{"formula": "reaction Ru(C2H5)Cp(CO)2* → Ru(C2H5)Cp(CO)* + CO* on Ru(0001) precovered with 3.1 C2H5 per nm²", "case": "lateral cell area: 1.59 nm²", "xc": "r2SCAN+rVV10//rev-vdW-DF2", "remark": "the same calculation in rev-vdW-DF2 missed its lab check on clean surfaces' barriers; the barrier may be too high, as the path starts above the reactants' lowest state; any barrier to entering the layer is left out", "apparent activation energy relative to the gas-phase reactant [eV]": -2.62}
{"formula": "HCHO* → HCO* + H* on Rh(111) already carrying 9.9 × 10¹⁴ CO/cm²", "case": "lateral cell area: 1.01 nm²", "xc": "RPBE//rev-vdW-DF2", "remark": "the barrier may be too high, as the path starts above the reactants' lowest state; any barrier to entering the layer is left out", "apparent activation energy relative to the gas-phase reactant [eV]": 1.01}
{"formula": "the reaction Mo((CH3)3CN)2(N(CH3)2)2* → Mo((CH3)3CN)2(N(CH3)2)* + N(CH3)2* on Mo(110) precovered with 2.3 (CH3)3CN per nm²", "case": "1.75 nm² cell", "xc": "RPBE//rev-vdW-DF2", "apparent activation energy relative to the gas-phase reactant [eV]": 4.28, "transition-state energy relative to that on the clean surface, both referenced to the gas phase [eV]": 4.07}
{"formula": "reaction Ir(EtCp)(chd)* → Ir(cyclo[CH2CHCHCHCHCH])(EtCp)* + H* on Ir(111) precovered with 5.6 NH per nm²", "case": "1.61 nm² cell, chd: 1,3-cyclohexadiene", "xc": "rev-vdW-DF2", "remark": "this method missed its lab check on clean surfaces' barriers; counts from the reactant's rearranged layer; the search may have missed a lower arrangement of the layer; any barrier to entering the layer is left out", "apparent activation energy relative to the gas-phase reactant [eV]": 0.29}